DFT results

orthorhombic ordered WGe0.25Si1.75 (space group Amm2) by r2SCAN -> unit-cell parameter a 9.127 Å, lattice parameter b 4.564 Å, lattice constant c 7.847 Å
rhombohedral ordered Sc0.5In0.5N(10-10) (space group R-3m), thickness t = 3.7 Å by PBEsol -> VBM depth below vacuum 4.44 eV
orthorhombic FeTeSe(100) (space group Pmn21), thickness t = 7.5 Å by MS2 (remark: doubtful) -> VBM depth below vacuum 5.13 eV
In6Ga2PAs7 (space group Pm), neutral P interstitial, 32-atom cell by r2SCAN -> maximum host-atom displacement 1.271 Å